Calculated properties

| formula | case | theory | Sc 4s contribution to the orbital occupied by the extra electron at the optimized anion geometry [%] | Sc 3d contribution to the orbital occupied by the extra electron at the optimized anion geometry [%] | proportion of the added electron's orbital lying outside the occupied shells of the free atoms at the optimized anion geometry [%] | excess-electron orbital RMS radius (optimised anion) [Å] |
|---|---|---|---|---|---|---|
| gaseous Sc(OH)(OEt)2 | name: diethoxo(hydroxo)scandium | ωB97M-V//ωB97X-D3(BJ) | 40 | 28 | 29 | 2.6 |